First-principles data

ScSi [Cmcm], (131) surface, outer planes as cut: Si2/Sc/Sc/Si2 at depths of 0.0/0.4/1.7/2.1 Å, axes: 4.0 × 9.9 × 3.7 Å
functional: RPBE//rev-vdW-DF2
remark: not checked against measurements
workfunction: 4.32 eV